Simulation summary

alpha-cristobalite SiO₂ (101) surface carrying 4.9 × 10¹⁴ single silanols/cm², those unreacted O-H bonds that were held in place (5 per cell) around the step O-HfCl3* + H2S → O-HfCl2(SH)* + HCl (earlier: HfCl4 binds at O-H and loses Cl as HCl), computational cell 1.6 nm² in area by finite-field PBEsol (remark: not checked against measurements; each bond is taken as a local mode) -> total integrated IR intensity of their stretching bands before the step (out-of-plane polarization) 162 km/mol
Si(100)-(2×1) with coadsorbed NH₂ and H (one pair per dimer, all NH₂ along one edge of the dimer row), those unreacted N-H bonds that were held in place (4 per cell) around the step N-H* + Hf(NEtMe)4 → N-Hf(NEtMe)3* + HNEtMe, computational cell 1.2 nm² in area by finite-field PBEsol (remark: not checked against measurements; the product may have lower forms; each bond is taken as a local mode) -> sum of the infrared intensities of their stretching vibrations after the step, for light polarized along the surface normal 18 km/mol